First-principles data

- Al₂TiHf₃C₂ (P3m1, no. 156): DFT (PBEsol) electronic DOS in a window of about ±0.2 eV centered on the Fermi energy 0.319 states/eV per atom